Calculated properties

CH3SiNO (Pnma), under biaxial strain of -2% in the (001) plane; RS-DDH; calculated energy band gap: 9.22 eV
Mg2S3SeZn2 (R3m); HSE06; ΔEf: -1.22 eV per atom
Ag5Si (Amm2), +3% uniaxial strain along [100]; SCC-DFTB (tight binding); cell volume per atom: 19.1 Å^3/atom
ordered Cs1.5Rb0.5Se (P-4m2); PBEsol; lowest Γ-point phonon frequency excluding acoustic modes (imaginary reported as negative): 38.37 cm-1; average ε∞: 3.617; directionally averaged long-wavelength refractive index: 1.902
BaO3Pd (P63mc); r2SCAN (remark: doubtful); hole effective mass mh* harmonically averaged over directions: 3.203 mₑ
BCuGeS4 (I-4); vdW-DF-cx (remark: doubtful); hole effective mass mh* harmonically averaged over directions: 0.475 mₑ
Br2I2Sn (C2/c), under 1.5 GPa; r2SCAN+D3(BJ); maximum first-shell bond length around tin: 2.658 Å; ΔV/V: -12.54 %
Al2B6Cd (P6/mmm); PBEsol; calculated energy band gap: 0.00 eV
AlBGaSb3 (Cm); PBEsol; lowest Γ-point phonon frequency excluding acoustic modes (imaginary reported as negative): 54.34 cm-1
W2Mo2Se3Te5 (P3m1); rSCAN (remark: doubtful); average electron effective mass: 0.84 mₑ
Hf4AuIn3 (I4/mmm); BEEF-vdW; cell volume per atom: 21.2 Å^3/atom
Y5Sc3Sb8 (R-3m); MACE-MPA-0 (machine-learned potential); ΔEf: -1.07 eV per atom
K2Cd2STeSe (Cm); MS-B86bl; ΔEf: -0.84 eV per atom
Ag2Cr2S6Sn (C2/m), C2/m atomic arrangement with 33% mixed pairs; r2SCAN (remark: doubtful: the cells may differ in a second way, such as a distortion that only some of them made, so their differences needn't come from the stated change); relative energy taking the C2/m atomic ordering with 67% unlike-species pairs as zero: 11.74 meV/atom
InN6Sc5 (P4/mmm), under biaxial strain of -1% in the (001) plane; PBEsol; cell volume per atom: 11.2 Å^3/atom
O4S3TeZr4 (I4mm); LDA (VWN); calculated energy band gap: 0.88 eV
AlCa5Cd4 (P4/mmm); r2SCAN (remark: doubtful); near-Fermi-level density of states (DOS, window half-width ≈ 0.2 eV): 0.571 states/eV per atom
Cd3Mg4MnS4Te4 (Cm), +4.5% strain along [010], no Poisson relaxation; TPSSh; maximum local spin moment: 4.466 μB
C10H2Cl2O2S2 (P21/c), under 4 GPa; HSE06+D3(BJ); calculated energy band gap: 1.06 eV
Ca4AgPd3Zn2 (C2); PBEsol; θD from the mean sound velocity: 267.1 K
SnSi3O6 (R3); r2SCAN+rVV10; bulk modulus B0: 65 GPa
La2LuMg3N3O3 (C2/m); r2SCAN+D3(BJ); calculated energy band gap: 1.41 eV
Ga5In2N6Sb (R3m); PET-OMat-S (machine-learned potential); ΔEf: -0.18 eV per atom
As2BaSb (C2/m); PBEsol; cell volume per atom: 28.6 Å^3/atom
NpAlGa (P6/mmm), +3.6% biaxial strain in the (0001) plane; PET-OMat-S (machine-learned potential); energy relative to the unstrained structure: 21.79 meV/atom; mean in-plane normal stress in the tension-positive convention: 4.800 GPa
CsMg2Pb2As3 (Pmmm); HSE06; near-Fermi-level density of states (DOS, window half-width ≈ 0.2 eV): 0.092 states/eV per atom
C4H4N8O2 (P21/c), -1.2% axial strain in the [001] direction; rVV10; hole effective mass mh* harmonically averaged over directions: 2.853 mₑ
Ag2CuFeO8P2 (P-4); PET-OMat-S (machine-learned potential) (remark: doubtful: it relaxed to a cell whose proportions differ from the given one's by over 8%); lowest Γ-point phonon frequency excluding acoustic modes (imaginary reported as negative): 43.48 cm-1
S2ScSr (R-3m), in the unit cell of CaScS2; PBEsol; bulk modulus B0: 111 GPa
Ni2P2U (I4/mmm), +1.5% axial strain in the [110] direction; PET-OMat-S (machine-learned potential); cell volume per atom: 14.0 Å^3/atom
C5H10N10S2 (P-1); HSE06+D3(BJ); lowest Γ-point phonon frequency excluding acoustic modes (imaginary reported as negative): 28.59 cm-1
β′-AlNi2Ti; HSE06; cell volume per atom: 12.5 Å^3/atom